| crystal | symmetry | method | volume [Å³ per atom] |
|---|---|---|---|
| KCr2Si2O8 | Cm, No. 8 | r2SCAN | 10 |
| CsZnAs | P6_3/mmc, No. 194 | HSEsol | 30 |
| BaB2O3F2 | P31m, No. 157 | HSE06 | 11 |
| NaCuFe2Se4 | Cm, No. 8 | r2SCAN+rVV10 | 24 |
| Rb4Na2Pd3H6 | C2/m, No. 12 | r2SCAN | 21 |
| Rh3Si2 | P-3m1 | r2SCAN | 14 |
| Cs5GdO4 | I-4, No. 82 | PBE | 36 |
| Cu3Si2Te2O13 | P2/m, No. 10 | r2SCAN+D4 | 17 |
| Zn3NiS4 | R3m, No. 160 | r2SCAN | 19 |
| K3NbSe4 | P-42_1c, No. 114 | PBE | 34 |
| AgFe3O6 | R3 | r2SCAN+U | 11 |
| RbOsCl6 | F-43m | r2SCAN+rVV10 | 29 |
| RbCr2F6 | P4mm, No. 99 | r2SCAN+U | 15 |
| U3NiRu2Al3 | P-62m | r2SCAN | 18 |
| KBi2O4 | R32 | r2SCAN+rVV10 | 21 |
| KAg3O2 | Ibam | r2SCAN | 18 |
| ZnMnSe2 | Pna2_1, No. 33 | r2SCAN+rVV10 | 24 |
| CsMoCl4 | Amm2 | r2SCAN+U | 33 |
| UAsN | P4/nmm, No. 129 | r2SCAN | 18 |
| K4Tc2NCl9 | P4/mmm, No. 123 | r2SCAN+rVV10 | 26 |
| LuRh3Ge2 | P6/mmm | r2SCAN | 17 |
| lutetium hydroxide | Cc, No. 9 | r2SCAN | 9 |
| Cu3Au-type Mn3Sb | - | r2SCAN | 16 |
| Cs3AgCl4 | C2 | r2SCAN+rVV10 | 32 |